First-principles data

Task: estimate the r²SCAN result for the (010) surface of CdPbAsP (Cc) (8.6 Å film).
Answer: conduction band minimum below the vacuum level 4.49 eV

Task: estimate the vdW-DF-cx result for Mo1 Rh4 (I4/mmm, No. 139).
Answer: mean atomic volume 14.0 A^3/atom